Computed values

When ZrScN2 (P4/mmm, #123) is calculated with MS2 (remark: doubtful: it includes the strain energy of another functional's geometry), the enthalpy of mixing ΔH_mix from the Fm-3m end members ZrN and ScN is -43.36 meV per atom.